Compound  Functional  Remark  Result
fcc Rh(110)/pyrite-type RuTe2(110) junction  r2SCAN+rVV10  -  smallest cross-interface atomic separation 2.36 angstrom; potential step due to the interface dipole -0.12 eV
a-ZrO1.45N0.36 in contact with InGaSb2  dielectric-dependent PBE0  a learned potential made the glass; this method failed its lab check  calculated band gap of the dielectric 4.139 eV
Nb3Ga on InGaP2(110)  DFT-r2SCAN  -  interfacial energy per unit area (γ_int) 0.33 J m⁻²
ZnCdS (Zn fraction 0.5)/ZnMgSe (Zn fraction 0.8125) heterojunction grown on ZnSe(110)  HSE06+SOC  -  conduction band offset Ec(second layer) − Ec(first layer) 0.450 eV; valence band offset Ev(first layer) − Ev(second layer) -0.501 eV; calculated energy gap of the first layer 2.549 eV; calculated energy gap of the second layer 2.498 eV